formula & symmetry & theory & remark & formation energy [eV per atom] \\
\hline
ScAu5 & C2/m & MS1 & doubtful: it includes the strain energy of another functional's geometry & -0.48 \\
orthorhombic Co2 Mg1 Sc1 & Cmcm & MACE-MPA-0 (machine-learned potential) & - & -0.09 \\
rhombohedral Al3 Ga1 Hf8 N4 & R-3m & r2SCAN & - & -1.17 \\
orthorhombic Ag7 Au1 Sn1 & Imm2 & PBEsol+D3(BJ) & doubtful: it includes the strain energy of another functional's geometry & -0.02 \\